We ran ωB97X-D3(BJ) on the gas-phase reaction HfI4 + cyclo[OSiH2OSiH2OSiH2] → Hf(OSiH2OSiH2OSiH2I)I3 (second reactant: a molecular model of a siloxane ring of three Si; surface modeled: silica) (remark: the new group bends back onto the metal, which a surface may not allow; the bond is only partly broken in the product) and found that its Hirshfeld atomic charge q(Hf) in the product is 0.48 e and its q_Hirshfeld(Si) at the reaction site in the product is 0.40 e.
When the gas-phase reaction Hf(CH3O)3Cp + cyclo[CH2SiH2CH2SiH2] → Hf(CH2SiH2CH2SiH2OCH3)(CH3O)2Cp (second reactant: a molecular model of a carbosilane ring of two Si; surface modeled: a low-k organosilicate) is calculated with ωB97X-D3(BJ) (remark: the new group bends back onto the metal, which a surface may not allow; the bond is only partly broken in the product), the Hirshfeld atomic charge q(Hf) in the product is 0.66 e and the q_Hirshfeld(Si) at the reaction site in the product is 0.34 e.
We ran ωB97X-D3(BJ) on the formation of Hf(SiH2Cl)Cl3 from HfCl4 and SiH2 via gas-phase insertion (remark: the bond is only partly broken in the product) and found that its Hirshfeld atomic charge q(Hf) in the product is 0.52 e and its Hirshfeld atomic charge q(Si) in the product is 0.18 e.